DFT results

r2SCAN predicts that Ce2Rh4Pt2B in I4/mmm has a ρ of 12.73 g/cm³, a decomposition energy (negative if stable) of -35 meV/atom, an atomisation energy per atom of 6.16 eV per atom and an electronic density of states at the Fermi level N(EF) of 0.51 per eV per atom.
r2SCAN+U predicts that Li5Fe7O12 in P2/m has a ρ of 4.58 g/cm³ and a decomposition energy (negative if stable) of 24 meV/atom.
G₀W₀@HSE06 with spin-orbit coupling predicts that Pb₂Rb₂Te₃ in C2/c has a signed inversion gap at the G0W0 level (negative when bands are inverted) of 1.38 eV and an energy margin of the class assignment at the G0W0 level of 1.38 eV.
PET-OMat corrected by r2SCAN predicts that Pd₃MnO₈ in P2/m (temperature: 1200) has an abs(mean αL) over 300–1200 K of 12.1 ppm/°C.
r2SCAN+rVV10 gives RuLaCa₂O₆ in Pc a B0 of 145 GPa.
vdW-DF3-opt2 predicts that AuAsS in P2₁/c has a ρ of 7.38 g/cm³ and a decomposition energy (negative if stable) of 190 meV/atom.
HSE06 gives ZnAlSbTe in R3m a computed minimum vertical gap between the valence and conduction bands of 2.05 eV.
r2SCAN gives hexagonal Pt₃Zr a ρ of 17.25 g/cm³, a decomposition energy (negative if stable) of -139 meV/atom, an atomisation energy per atom of 6.78 eV per atom and an electronic density of states at the Fermi level N(EF) of 0.11 per eV per atom.
r2SCAN gives Ti₄GeN₂ in Cmcm a shear modulus G of 115 GPa and an E-modulus of 289 GPa.
the RPA on formation and cohesion (on r2SCAN's orbitals) predicts that SnTi₂C MAX phase in P6₃/mmc has a RPA cohesive energy of 5.69 eV per atom.
r2SCAN predicts that the (101) surface of NaCo2S4 in Pm (no spin) has a surface energy γ of 0.47 J m-2.
Experimentally, BaF2 (Fm-3m) has a band gap of 10.6 eV. HSE06 predicts that cubic BaF2 in Fm-3m has a computed E_gap of 8.76 eV.
r2SCAN gives double perovskite Ba2YSbO6 in Fm-3m a computed E_gap of 4.76 eV.
r2SCAN predicts that a (310)-oriented surface of Hg₃KCs₄F₁₂ in Im3̄m has a surface energy γ of 0.34 J m-2.
diffusion Monte Carlo on cohesion (with LDA's fixed nodes, against r2SCAN) gives B8O in Cm a DMC correction to E_coh of -0.19 eV per atom.
r2SCAN+U gives alpha-FeSO4 in Cmcm a B0 of 73 GPa.
r2SCAN+U gives Li₈Mn₃CrP₆O₂₄ in P1 a mean atomic volume of 11.2 Å3/atom.
Experiment gives Ga2Te5 (I4/m) a density of 5.85 g/cm³ (tetragonal). r2SCAN+rVV10 gives Ga2Te5 in I4/m a ρ of 5.85 g/cm³, a decomposition energy (negative if stable) of -16 meV/atom and an atomisation energy per atom of 2.92 eV per atom.
r2SCAN+U predicts that MoNaO₂ in R3̄m has a computed minimum vertical gap between the valence and conduction bands of 3.65 eV.
r2SCAN gives paramontroseite VO₂ a shear modulus G of 59 GPa and an E-modulus of 145 GPa.
r2SCAN predicts that GaNiTi in P6̄2m has a ρ of 7.18 g/cm³, a decomposition energy (negative if stable) of -35 meV/atom, an atomisation energy per atom of 4.64 eV per atom and an electronic density of states at the Fermi level N(EF) of 0.54 per eV per atom.
the RPA on the bulk modulus (on r2SCAN's orbitals) gives SnTiF₆ in Fm3̄m a RPA bulk modulus of 56.6 GPa.
r2SCAN+rVV10 predicts that a (021)-oriented surface of C₄N₄S₃ in Pbcn has a surface energy γ of 0.18 J m-2.
HSE06 predicts that Ca₆N₃H₂Br in P3̄m1 has a computed minimum vertical gap between the valence and conduction bands of 3.11 eV.
r2SCAN+rVV10 gives a (201)-oriented surface of InCs₄I₅ in P4 a surface energy γ of 0.22 J m-2.
r2SCAN gives OsEu₂H₆ in Fm3̄m a mean atomic volume of 11.7 Å3/atom.
Experimentally, MoF3 (R-3c) has a density of 4.64 g/cm³ (VF3 type, rhombohedral, powder, directly observed density, not X-ray). r2SCAN+U gives MoF₃ in R3̄c a ρ of 4.48 g/cm³ and a decomposition energy (negative if stable) of -287 meV/atom.
r2SCAN predicts that cubic antiperovskite Sr₃AsN has an E_form of -1.07 eV per atom.
r2SCAN+rVV10 gives a (110)-oriented surface of AlGa₃Sb₄ in P4̄3m a surface energy γ of 0.71 J m-2.
r2SCAN predicts that a (110)-oriented surface of half-Heusler TiFeTe (no spin) has a surface energy γ of 1.63 J m-2.
r2SCAN predicts that SnAlCuS₄ in Imma has a mean atomic volume of 19.0 Å3/atom.
PBEsol predicts that Tc3Co in P63/mmc has a B0 of 322 GPa.